monoclinic HfO2 [P21/c], F on O's site next to Mg on Hf's site, charge 0, spin 1/2, on the O site with 3 Hf at a mean 2.08 Å, about C1 symmetry, nucleus: Mg with 1 F at 2.07 Å and 6 O at 2.13 to 2.40 Å, part of the defect, 2.17 Å from the atom with the most spin; HSE06 (remark: this charge is never the stable one); ²⁵Mg quadrupolar coupling constant CQ: -4.89 MHz; ηQ: 0.71; net spin within the atom's Voronoi cell: -0.003 electrons; site-projected net spin of s character (PAW sphere): -0.001 electrons; site-projected net spin of p character (PAW sphere): -0.001 electrons
periclase (MgO), Rh atom occupying a Mg lattice site, charge 0, spin 1/2, about D4h symmetry, nucleus: Mg with 6 O at 1.98 to 2.12 Å, 4.26 Å from the atom with the most spin, mean of 2 alike; DD-PBE0 on HSE06 geometries; ²⁵Mg quadrupolar coupling constant CQ: -6.72 MHz; net spin within the atom's Voronoi cell: 0.007 electrons
wurtzite AlN, complex formed by a Mg atom occupying an Al lattice site and a B atom occupying an Al lattice site, charge +1, spin 1, about Cs symmetry, nucleus: Mg with 4 N at 1.99 to 2.35 Å, part of the defect, 2.88 Å from the atom with the most spin; HSE06; ²⁵Mg quadrupolar coupling constant CQ: 23.3 MHz; ηQ: 0.26; net spin within the atom's Voronoi cell: 0.021 electrons; site-projected net spin of s character (PAW sphere): -0.004 electrons; site-projected net spin of p character (PAW sphere): 0.004 electrons; d contribution to the site's PAW-sphere spin magnetisation: 0.004 electrons
theta-Al2O3, complex formed by a Si atom occupying an Al lattice site and a Mg atom occupying an Al lattice site, charge +1, spin 1/2, on the Al site with 4 O at a mean 1.77 Å and the Al site with 6 O at a mean 1.93 Å, about C1 symmetry, nucleus: Mg with 6 O at 1.98 to 2.12 Å, part of the defect, 2.12 Å from the atom with the most spin; PBEsol on HSE06 geometries (remark: HSE06, which gave the structure, may spread the hole too far); ²⁵Mg quadrupolar coupling constant CQ: 3.83 MHz; net spin within the atom's Voronoi cell: -0.002 electrons